First-principles data

* a-SiO2 surface at a coverage of 4.1 OH/nm², band of the bend of OH bonded to Si (the higher in wavenumber of 2 such; one mode per cell) at the reacting site after the step O-H* + Si(nPr)(OMe)3 → O-Si(OMe)3* + C3H8, cell covering 1.5 square nanometres: r²SCAN+rVV10 (remark: not checked against measurements; one small patch, and a learned potential made the glass; the product may have lower forms) infrared band strength per cell for out-of-plane polarisation 28 km/mol